First-principles data

- [Mg(C4H4O6)(H2O)5] in water, octahedral, singlet, ligand bound by 1 carboxyl O, protonated at alcohol O ×2; ligand, in any protonation state: L-tartrate: ωB97M-V/SMD//B3LYP-D4 with no outer waters Mg–O(carboxyl) Wiberg bond index 0.11, Wiberg bond order between Mg and coordinated water 0.09